Simulation summary

With r²SCAN+rVV10, we obtain for TiO2 (anatase, 8 f.u. cell, 5 Hf in place of Ti) (one SQS realization, zero-stress geometry, s.g. P2) (remark: not checked against measurements) an avg. bond distance for Ti of 1.966 angstrom, an effective coordination number (ECN) of titanium of 5.9, an avg. bond distance for Hf of 2.064 angstrom and an effective coordination number (ECN) of hafnium of 5.9.

With PBE0-D3(BJ)//ωB97X-D3(BJ), we obtain for the gas-phase dissociative electron attachment e⁻ + SiHMe2Cl → SiMe2Cl + H⁻ (remark: not checked against measurements) a thermodynamic threshold energy at 0 K of 3.17 eV.

Calculations on an In atom (bonded to 5 O at 2.09 to 2.30 Å) in amorphous In-Ga-Zn oxide (In:Ga:Zn = 1:3:2) (defect-free, quenched sample 3) with LAK on r²SCAN geometries (remark: such values missed their lab check, which had only other elements; a learned potential made the glass; the sign means little, as η is near 1) yield a ¹¹⁵In C_Q of 181 MHz.

With HSE06 on r²SCAN geometries, we obtain for a Ga atom (bonded to 5 O; 3.52 Å from the defect) at interstitial H (charge +1; as a hydroxyl; nearest metals Ga at 2.4 Å, Ga at 2.5 Å, In at 2.7 Å, Ga at 2.8 Å and Ga at 3.0 Å) in amorphous In-Ga oxide (In:Ga = 1:5) (remark: such values missed their lab check; a learned potential made the glass) a gallium-71 quadrupolar coupling C_Q of 20.0 MHz.